{"compound": "zircon (O₄SiZr)", "system": "nearest-neighbor F_O–P_Si pair, defect charge -1, electron spin 1/2, point symmetry ~C1", "method": "r2SCAN on HSE06 geometries", "remark": "this charge is never the stable one", "N↑ − N↓ summed over all F atoms [electrons]": 0.06, "N↑ − N↓ summed over all O atoms [electrons]": 0.21, "N↑ − N↓ summed over all P atoms [electrons]": 0.04, "N↑ − N↓ summed over all Si atoms [electrons]": 0.02, "N↑ − N↓ summed over all Zr atoms [electrons]": 0.68}
{"compound": "hafnon (HfO₄Si)", "system": "nearest-neighbor F_O–P_Si pair, defect charge -1, electron spin 1/2, point symmetry ~C1", "method": "DD-PBE0 on HSE06 geometries", "remark": "this charge is never the stable one", "N↑ − N↓ summed over all F atoms [electrons]": 0.03, "N↑ − N↓ summed over all Hf atoms [electrons]": 0.04, "N↑ − N↓ summed over all O atoms [electrons]": 0.37, "N↑ − N↓ summed over all P atoms [electrons]": 0.51, "N↑ − N↓ summed over all Si atoms [electrons]": 0.04}
{"compound": "baddeleyite-type HfO₂", "system": "nearest-neighbor F_O–La_Hf pair, net charge +1, electron spin 1/2, host O site with 3 bonds to Hf averaging 2.08 Å, symmetry close to C1", "method": "DD-PBE0 on HSE06 geometries", "N↑ − N↓ summed over all F atoms [electrons]": 0.00, "N↑ − N↓ summed over all Hf atoms [electrons]": -0.03, "N↑ − N↓ summed over all La atoms [electrons]": 0.03, "N↑ − N↓ summed over all O atoms [electrons]": 1.00}
{"compound": "HfZrO4", "space_group": "Pc", "system": "F on O's site next to W on Hf's site, polar orthorhombic phase, Hf and Zr in alternate (001) planes, charge +1, spin 1, on the O site with 2 Hf and 1 Zr at a mean 2.11 Å, about C1 symmetry", "method": "DD-PBE0 on HSE06 geometries", "N↑ − N↓ summed over all F atoms [electrons]": 0.06, "N↑ − N↓ summed over all Hf atoms [electrons]": 0.02, "N↑ − N↓ summed over all O atoms [electrons]": 0.37, "N↑ − N↓ summed over all W atoms [electrons]": 1.51, "N↑ − N↓ summed over all Zr atoms [electrons]": 0.04}